| Crystal | Space group | Case | Functional | Remark | Result |
|---|---|---|---|---|---|
| tetragonal AlGa2NP2 | I-4m2, tetragonal | - | DFT (LDA) | - | hole mass (harmonic mean over directions) 0.255 m_e |
| trigonal ordered Mg0.75Hg0.25O | P3m1, trigonal | - | vdW-DF3-opt1 | doubtful: the gap is so narrow that the bands may be inverted | hole mass (harmonic mean over directions) 0.681 m_e |
| tetragonal TiSi4C5 | I-4, tetragonal | - | v2-sregTM | doubtful | hole mass (harmonic mean over directions) 1.228 m_e |
| triclinic CdZnMgO3 | P1, triclinic | - | DFT (r2SCAN) | - | hole mass (harmonic mean over directions) 0.801 m_e; highest zone-centre vibration of the computed cell 551.5 cm⁻¹; energy of mixing from MgZn2O3 and MgCd2O3 in the Cc structure 7.246 meV/atom |
| rhombohedral NaNCO | R3m, rhombohedral | at a pressure of 2.5 GPa | DFT (r2SCAN) | - | hole mass (harmonic mean over directions) 2.112 m_e |
| tetragonal SnGaNaS4 | I-4, tetragonal | - | mBEEF | - | hole mass (harmonic mean over directions) 0.996 m_e |
| orthorhombic aluminum orthoniobate | Pnc2, orthorhombic | - | r²SCAN+D3(BJ)-ATM | doubtful | hole mass (harmonic mean over directions) 2.002 m_e |
| rhombohedral CaB2ZrO6 | R-3c, rhombohedral | - | DFT-PBEsol | - | hole mass (harmonic mean over directions) 2.141 m_e; shear modulus (Hill average) 45.02 GPa; Young's modulus (Hill average) 119.8 GPa; elastic constant C11 233.0 GPa; elastic constant C12 83.69 GPa |
| monoclinic ordered ZnS0.6Te0.4 | C2, monoclinic | - | DFT-PBEsol | - | hole mass (harmonic mean over directions) 0.309 m_e; shear modulus (Hill average) 29.75 GPa; Young's modulus (Hill average) 77.41 GPa; highest zone-centre vibration of the computed cell 312.8 cm⁻¹; Poisson's ratio (Hill average) 0.301; longitudinal speed of sound in a polycrystal 4.553 km/s |
| trigonal Al3P2As | P3m1, trigonal | - | TASK | - | hole mass (harmonic mean over directions) 0.359 m_e |
| tetragonal MgSrSF2 | P4mm, tetragonal | - | mTASK | doubtful | hole mass (harmonic mean over directions) 1.049 m_e |
| rhombohedral Sn2AlLiO6 | R3, rhombohedral | - | N12 | doubtful | hole mass (harmonic mean over directions) 2.167 m_e |
| monoclinic Sc4O4IBr3 | Cm, monoclinic | - | rVV10 | doubtful | hole mass (harmonic mean over directions) 0.758 m_e |
| Al5P2Sb3 | Imm2 | - | DFT (r2SCAN) | - | hole mass (harmonic mean over directions) 0.323 m_e |
| BeZn4S3Te2 | R3m | - | DFT (r2SCAN) | - | hole mass (harmonic mean over directions) 0.329 m_e |
| half-Heusler IrZrSb | - | - | MN15-L | - | hole mass (harmonic mean over directions) 0.377 m_e |